* Ca diffusion along the Σ5 (210)[001] symmetric tilt grain boundary in fcc Rh: r²SCAN (remark: this method missed its lab check) energy of substitutional Ca relative to the lowest-energy Ca configuration there 0.48 eV, energy of the Ca_Rh–V_Rh pair relative to the most stable Ca state there 0.00 eV, energy of interstitial or interstitialcy Ca above the most favourable Ca configuration there 1.49 eV